| Crystal | Case | Theory | Remark | Solute binding energy relative to a substitutional site in bulk Ru, negative if bound [eV] |
|---|---|---|---|---|
| Ag at the (112̄2)[11̄00] symmetric tilt grain boundary of hcp Ru | on the Ru site under the strongest compression, 1 solute/0.95 nm² | DFT (r2SCAN) | this method missed its lab check | -0.14 |